{"formula": "Sb2Te3", "sg": "Pnma, #62", "case": "[001] axis strained uniaxially by +2.4%", "xc": "PBE+D3(BJ)", "conduction-band effective mass [mₑ]": 0.21}
{"formula": "WMo3S8", "sg": "Imm2", "case": "+2.4% biaxial strain in the (010) plane, other dimensions held", "xc": "LDA", "conduction-band effective mass [mₑ]": 0.61}
{"formula": "Cd2HfSnO6", "sg": "P4/m, #83", "xc": "PBE", "conduction-band effective mass [mₑ]": 0.22}
{"formula": "ordered Sc0.25Ga0.5Al0.25N", "sg": "P3m1, #156", "case": "+3.6% equibiaxial strain in (0001), other strain components zero", "xc": "LDA", "conduction-band effective mass [mₑ]": 0.20}
{"formula": "cristobalite-type BPO4", "sg": "I-4, #82", "case": "(001) biaxial strain, ε = +1.6%", "xc": "PBEsol+D3(BJ)", "conduction-band effective mass [mₑ]": 0.58}
{"formula": "LiNbS3", "sg": "R3c, #161", "case": "(0001) biaxial strain, ε = +1.5%", "xc": "PBE", "remark": "doubtful: the result may have an error that comes from the set-up or the analysis", "conduction-band effective mass [mₑ]": 0.56}
{"formula": "orthorhombic ZnSiN2", "sg": "Pna21, #33", "xc": "PBE", "conduction-band effective mass [mₑ]": 0.32}
{"formula": "theta-Al2O3", "sg": "C2/m", "xc": "AM05", "conduction-band effective mass [mₑ]": 0.38}
{"formula": "PbCdBr4", "case": "sheet", "xc": "PBE", "conduction-band effective mass [mₑ]": 0.54}
{"formula": "ZrO2", "sg": "P42/nmc, #137", "xc": "GLLB-SC", "conduction-band effective mass [mₑ]": 1.04}
{"formula": "ordered W0.75Mo0.25O3", "sg": "P4, #75", "xc": "SCAN", "remark": "doubtful", "conduction-band effective mass [mₑ]": 0.26}
{"formula": "SnSi5C6", "sg": "R3, #146", "xc": "PBE", "conduction-band effective mass [mₑ]": 0.40}